DFT results

| compound | case | method | remark | result |
|---|---|---|---|---|
| HfO2(-111) (monoclinic, clean surface) | O atom (bonded to C, and to Hf of the surface; one of 2 alike) of intact adsorbed CO2, 0.76 nm⁻² coverage | r²SCAN+rVV10 | - | O–C bond length 1.26 Å; O–Hf bond length to the surface 2.27 Å; height above the topmost non-hydrogen atom of the adsorbate-free surface 1.1 Å |
| (101) surface of α-cristobalite SiO2 with a single-silanol density of 4.9 nm⁻² | O atom (in C4H9Cl2HfO; bonded to C and Hf; accepting an H bond from O) of the adsorbed product of the step O-HfCl3* + tBuOH → O-HfCl2(OtBu)* + HCl (earlier: HfCl4 binds at O-H and loses Cl as HCl), 0.61 nm⁻² coverage | r²SCAN+rVV10 | the product may have lower forms | O–C bond length 1.45 Å; O–Hf bond length 1.93 Å; H···A hydrogen-bond length (accepted from O) 1.76 Å; height above the topmost non-hydrogen atom of the adsorbate-free surface 1.3 Å |
| bare (0001)-oriented ruthenium surface | O atom (in C4H11OSi; bonded to C and Si) of reacted SiMe3(OEt) (split into C4H11OSi (on Ru) and CH3 (on Ru)), 0.99 nm⁻² coverage | r²SCAN+rVV10 | other products may be lower | O–C bond length 1.39 Å; O–Si bond length 1.69 Å; height above the topmost non-hydrogen atom of the adsorbate-free surface 3.2 Å |
| 4H-SiC | complex of an oxygen interstitial defect and phosphorus on the silicon site, 4H structure, charge state +1, defect point group C1 | DFT (r2SCAN) | the defect has a further local mode, which wasn't calculated | length of the defect's O-C bond 1.396 Å; ⟨d(P–C)⟩ over 4 C neighbors of the defect P 1.801 Å; net spin magnetic moment 0 Bohr magnetons |
| Si(100)-(2×1), with one H on each dimer atom | O atom (in C10H14IrO4; bonded to C and Ir; one of 4 alike) of the adsorbed product of the step Si-H* + Ir(acac)3 → Si-Ir(acac)2* + Hacac, coverage 0.85 per nm² | r²SCAN+rVV10 | the product may have lower forms | O–C bond length 1.28 Å; O–Ir bond length 2.01 Å; height above the topmost non-hydrogen atom of the adsorbate-free surface 2.5 Å |
| hydroxylated α-Al2O3(0001), with 15.3 bridging OH per nm² | O atom (in a molecule with no bond to the surface; bonded to C; accepting 2 H bonds from O) of intact adsorbed acetylacetone (enol), coverage 0.73 per nm² | r²SCAN+rVV10 | - | O–C bond length 1.26 Å; minimum H-to-acceptor distance in H-bonds accepted from oxygen donors 1.50 Å; height above the topmost non-hydrogen atom of the adsorbate-free surface 2.7 Å |
| a-Si3N4 surface at coverages of 4.3 nm⁻² for NH2 and 4.3 nm⁻² for NH | O atom (in C6O6W; bonded to C; 3.0 Å above the adsorbate-free surface's top heavy atom; one of 4 alike) of reacted W(CO)6 (inserted into a surface Si-N bond), 0.86 nm⁻² coverage | r²SCAN+rVV10 | one small patch, and a learned potential made the glass; the surface is metastable, as it has a lower form; other products may be lower | O–C bond length 1.15 Å |